r2SCAN+D3(BJ) predicts that the (112̄0) surface plane of Cd₂S₂TeZn (space group P3m1) (10.4-Å-thick slab) has an EA of 3.96 eV. LAK predicts that the (100) surface plane of germanium-III (11.9 Å layer with hydrogen surface passivation) has an EA of 3.52 eV. HISS gives the (11-20) surface of Hg4ZnSe2Te3 (space group R3m) (6.6 Å film) an EA of 3.98 eV. HSE12s predicts that the (11-20) surface of YCr2O6 (space group P-31m) (9.8 Å film) has an EA of 5.10 eV. HSE06 gives the (110) surface of SrYAgSSe2 (space group Cmcm) (7.8 Å film) an EA of 2.82 eV. r²SCAN predicts that an Y dopant on a Sc site (Y_Sc) in a sheet of Sc₂Se₃ (scandium(III) selenide) (sublattice concentration 1/14) has an EA of 4.82 eV. PBEsol predicts that the (100) surface of TaSi2C3 (space group I-4m2) (6.3 Å film) has an EA of 4.27 eV. PBEsol gives the (010) surface of Mg2Cd2S3Se (space group Cm) (10.3 Å film) an EA of 3.89 eV. PBEsol+D3(BJ) gives a sheet of CdI₆Pb₂ (space group P3̄1m) (number of layers: 2) an EA of 3.86 eV. r²SCAN gives the (112̄0) surface plane of C₂ScSe₂Y₃ (space group P3m1) (5.5-Å-thick slab) an EA of 3.13 eV. HSE06 predicts that a sheet of PtSe₄Sn (space group C2/m) (number of layers: 3) has an EA of 4.75 eV. HSE06 predicts that the (010) surface plane of BaBi₂O₆ (space group Fddd) (4.0-Å-thick slab) has an EA of 4.76 eV. HISS gives the (010) surface plane of BiCaO₃ (space group P2₁/c) (9.0-Å-thick slab) an EA of 3.98 eV. PBEsol predicts that the (010) surface plane of Au₂I₄RbTl (space group I222) (4.3-Å-thick slab) has an EA of 2.90 eV. r²SCAN gives the (010) surface plane of CuIrS₂ (space group P2₁/m) (12.5-Å-thick slab) an EA of 4.91 eV. TM predicts that the (100) surface plane of SrSeO₃ (strontium selenite) (space group Pnma) (18.7-Å-thick slab) (remark: doubtful: the run may have ended in a false, metastable or unconverged electronic or spin state) has an EA of 2.74 eV.